{"formula": "Ag2Cu2Cl5", "sg": "No. 11", "xc": "r2SCAN+U+rVV10", "formation energy [eV per atom]": -0.64}
{"formula": "La2AgZn3Ga4", "sg": "No. 115", "xc": "r²SCAN", "stiffness coefficient c11 [GPa]": 135, "stiffness coefficient c12 [GPa]": 40.3, "stiffness coefficient c13 [GPa]": 61.7, "stiffness coefficient c33 [GPa]": 126, "stiffness coefficient c44 [GPa]": 54.2, "stiffness coefficient c66 [GPa]": 41.5}
{"formula": "Pt3Bi2S2", "sg": "I213", "xc": "r²SCAN", "Pt-5d N(EF) per eV per Pt atom": 0.12, "Bi-6s N(EF) per eV per Bi atom": 0.022, "Bi-6p N(EF) per eV per Bi atom": 0.31, "S-3p N(EF) per eV per S atom": 0.078}
{"formula": "ordered CaIn1.5Ga0.5", "sg": "No. 156", "xc": "r²SCAN", "shear modulus G [GPa]": 35.8, "elastic modulus (E) [GPa]": 85.6, "Poisson coefficient": 0.20, "mass per unit volume [g cm⁻³]": 5.35, "bulk modulus B [GPa]": 46.0, "universal anisotropy factor AU": 0.24}
{"formula": "Y2Cu2Bi", "sg": "No. 127", "xc": "r²SCAN", "theoretical bandgap energy [eV]": 0.00}
{"formula": "Pt3Bi2Se2", "sg": "I213", "xc": "r²SCAN", "formation energy [eV per atom]": -0.34}
{"formula": "SrNiGe", "sg": "P213", "xc": "r²SCAN", "stiffness coefficient c11 [GPa]": 98.8, "stiffness coefficient c12 [GPa]": 55.5, "stiffness coefficient c44 [GPa]": 33.7}
{"formula": "ErPtGa", "sg": "No. 62", "xc": "r²SCAN", "Im ε_inter at ħω = 3 eV": 11, "Im ε_inter at ħω = 5 eV": 7.4}
{"formula": "Pd4Pt4Au", "sg": "No. 139", "xc": "r²SCAN", "Pd-4d N(EF) per eV per Pd atom": 1.31, "Pt-5d N(EF) per eV per Pt atom": 1.55, "Au-5d N(EF) per eV per Au atom": 0.45}
{"formula": "CsRh(HF2)F4", "sg": "No. 2", "xc": "r²SCAN", "mean Cs Bader volume [Å³]": 36.1, "mean Rh Bader volume [Å³]": 10.6, "mean H Bader volume [Å³]": 0.8, "mean F Bader volume [Å³]": 15.5}
{"formula": "type-d KCuF3", "xc": "HSE06", "theoretical minimum direct band gap [eV]": 4.46}
{"formula": "YAgSnTe3", "sg": "No. 63", "xc": "r2SCAN+rVV10", "energy spacing of the two uppermost valence bands [eV]": 0.08}
{"formula": "SrMg2NiF8", "sg": "Cmmm", "xc": "r2SCAN+U", "theoretical bandgap energy [eV]": 5.36}
{"formula": "HfFeAl", "sg": "No. 38", "xc": "r²SCAN", "largest magnetic moment from the spin density integrated over an atomic sphere [μB]": 2.42}
{"formula": "ordered Ga0.5Al0.5Sb", "sg": "No. 115", "xc": "r2SCAN+rVV10", "pressure coefficient of the band gap dE_g/dP [meV/GPa]": 41.9, "theoretical derivative of the band gap with respect to ln V [eV]": -2.38, "bulk modulus B [GPa]": 56.7}
{"formula": "Sc2Ni3Sn2", "sg": "No. 160", "xc": "r²SCAN", "total magnetic moment per atom [μB/atom]": 0.00}
{"formula": "Fe3Pd3Pt2", "sg": "No. 65", "xc": "r²SCAN", "ρλ product along the least favorable axis [×10⁻¹⁶ Ω m²]": 12.2, "transport spin polarization [%]": 58}
{"formula": "HoNi5Ge3", "sg": "No. 62", "xc": "r²SCAN", "nearest-neighbour bond length d(Ni–Ge) [angstrom]": 2.30, "nearest-neighbour bond length d(Ho–Ge) [angstrom]": 2.94}
{"formula": "CrNi14Zn", "sg": "No. 123", "xc": "r²SCAN", "ρλ product along the least favorable axis [×10⁻¹⁶ Ω m²]": 11.5, "transport spin polarization [%]": 19}
{"formula": "Fr3CuF6", "sg": "No. 2", "xc": "r²SCAN", "magnitude of the spin contribution to the copper magnetic moment in the presence of SOC [μB]": 1.20}
{"formula": "Sc3AlSi2", "sg": "No. 71", "xc": "r²SCAN", "L* (CIELAB colour)": 72, "a*": 5, "b* (CIELAB color)": 0.00, "colour coordinate C* (CIELAB)": 5}
{"formula": "CsTlO2", "sg": "No. 166", "xc": "r²SCAN", "5p orbital population per Cs atom (occupied states)": 5.9, "occupied Cs 5p band center relative to the valence band maximum [eV]": -7.72, "6s orbital population per Tl atom (occupied states)": 0.9, "occupied Tl 6s band center relative to the valence band maximum [eV]": -4.60, "6p orbital population per Tl atom (occupied states)": 0.8, "occupied Tl 6p band center relative to the valence band maximum [eV]": -2.14}
{"formula": "Pd8SnBi2", "sg": "No. 71", "xc": "r²SCAN", "theoretical bandgap energy [eV]": 0.00}
{"formula": "C9H11AlO2Se", "sg": "No. 2", "xc": "r2SCAN+rVV10", "density of states effective mass for electrons [m_0]": 4.0, "effective density of states for electrons at T = 300 K [cm⁻³]": 2e+20, "splitting between the lowest and second-lowest conduction bands [eV]": 0.16, "hole effective mass mp* [m_0]": 4.1, "m*_DOS,h [m_0]": 3.9, "effective density of states at the valence band edge at 300 K [cm⁻³]": 1.9e+20}